Computed values

* 4H-SiC (P63mc), complex formed by P incorporated on the C sublattice and Ti incorporated on the Si sublattice, in its lowest form at each charge: r²SCAN (remark: not checked against measurements) lowest principal value of the elastic dipole tensor for q = +1, E_F = E_VBM (positive = expansive) 6.8 eV, intermediate principal value of the force dipole tensor (elastic dipole, positive for dilation of the crystal) in the +1 charge state, E_F at the valence band top 29.7 eV, P_max(q = +1, E_F = E_VBM), largest eigenvalue of the elastic dipole tensor (positive = expansion) 29.7 eV
* (0001) face of beta-Si3N4 carrying 6.0 NH2 and 6.0 NH groups per square nanometer, etch step (*N)2(*NH)Si(OCH3) + HF(g) → (*N)2(*NH)SiF + CH3OH(g) (HF replacing OCH3), 1.50 nm² cell: transition-state theory on HSE06-D3(BJ)//r²SCAN+rVV10 (remark: r2SCAN+rVV10 missed its lab check on barriers) log10 of the elementary-step rate constant in s⁻¹ from the adsorbed state at T = 25 °C -24.7, log10 of the elementary-step rate constant in s⁻¹ from the adsorbed state at T = 250 °C -9.0, log10 of the elementary-step rate constant in s⁻¹ from the adsorbed state at T = 600 °C -0.7